Crystal; Symmetry; Case; Method; Remark; Result
RbNaH2O2; Pm, monoclinic; substitutional N impurity at the O site (NO) (6-fold site), 1 of 12 replaced; PBEsol; doubtful; largest local spin magnetic moment μ_spin 0.252 μ_B
TiZrC2(110) slab; P4/mmm, tetragonal; 20.5 Å slab; r²SCAN+D3(BJ)-ATM; -; surface energy per unit area 1.8 J/m^2
Si9C; Imm2, orthorhombic; -; PBEsol; -; "a 3.666 Å; unit-cell edge length b 18.57 Å; c-axis lattice parameter 5.200 Å; D_calc 2.484 g/cm3; mean NN distance 2.174 Å; smallest interatomic separation 1.916 Å"
AlIn3P4; P-43m, cubic; neutral P-site vacancy (VP), 32-atom supercell, referenced to the pure elements; LDA; doubtful: it includes the strain energy of another functional's geometry; ΔE_f 3.1 eV